We ran HSE06 on Ca₂Cs₂H₂Cl₃F (Cmme) and found that its energy relative to the Fmmm ordering is -2.546 meV per atom.